| Formula | Symmetry | System | Theory | Remark | E_form [eV] |
|---|---|---|---|---|---|
| Y3CuAl3 | P-1 | neutral Cu vacancy, 28-atom cell, from the pure elements | SevenNet-l3i5 (machine-learned potential) | - | 1.36 |
| Ag1 Sc1 Te2 | R3m, no. 160 | neutral Te vacancy (VTe) (4-fold site), 28-atom cell, chemical potentials of the pure elements | r²SCAN+rVV10 | - | 2.66 |
| Ca1 Ga2 In2 | I4/mmm, no. 139 | neutral In vacancy (VIn), 25-atom cell, chemical potentials of the pure elements | HSE06 | doubtful: it includes the strain energy of another functional's geometry | 0.37 |
| CaMo2O4 | Cmcm | neutral O interstitial, 42-atom cell, from the pure elements | HSE06 | doubtful: it includes the strain energy of another functional's geometry | -0.75 |
| As6 La5 Y1 | C2/m, no. 12 | neutral native Y interstitial (Y(i)), 36-atom cell, chemical potentials of the pure elements | PET-MAD-S 1.6 (machine-learned potential) | - | 1.85 |
| LaIrZn11 | P-1 | neutral Zn vacancy (next to 1 Ir, 1 La and 12 Zn), 26-atom cell, from the pure elements | HSE06 | doubtful: it includes the strain energy of another functional's geometry | 1.17 |
| Ti2Ru2NiAl | P3m1 | neutral Al-on-Ti antisite (next to 3 Al, 3 Ni, 5 Ru and 3 Ti), 36-atom cell, from the pure elements | HSE06 | doubtful: it includes the strain energy of another functional's geometry | -0.60 |
| Al2 Mn2 V3 | R-3m, no. 166 | neutral vanadium vacancy (Vac(V)) (4-fold site), 28-atom cell, chemical potentials of the pure elements | BLYP | doubtful: it includes the strain energy of another functional's geometry | 1.33 |